Computed values

formula  symmetry  theory  ρph(300 K) along the most conductive axis [micro-ohm cm]  mean current spin polarization ⟨P⟩ (e-ph scattering only) [%]  abs(mean current spin polarization), e–ph scattering only [%]  maximum spin polarization of the phonon-limited current over all directions [%]
FeNi8  I4/mmm  GGA-PBEsol  1.92  84  84  84